First-principles data

## hexagonal Zn3Cs2N2S (space group P6/mmm, hexagonal)
PET-OMat-S (machine-learned potential) results
modulus of rigidity (Hill average): 9.58 GPa
VRH-averaged elastic modulus E: 25.74 GPa
second-order elastic constant C11: 85.13 GPa
second-order elastic constant C12: 67.42 GPa
second-order elastic constant C13: 2.02 GPa
second-order elastic constant C33: 21.34 GPa